Computed values

Within r²SCAN on HSE06 geometries, the complex formed by Ga on the Al site and interstitial N in aluminum nitride (AlN) (charge +1, spin 1, about Cs symmetry, nucleus: N with 3 Al at 1.87 to 1.91 Å and 1 Ga at 1.89 Å, 2.85 Å from the atom with the most spin, mean of 2 alike) (remark: in a test radical the isotropic part was over 25% off the all-electron value) is found to have an a_iso(¹⁴N) of 3.45 MHz and a ¹⁴N anisotropic hyperfine constant b (A∥ = a + 2b) of 1.03 MHz.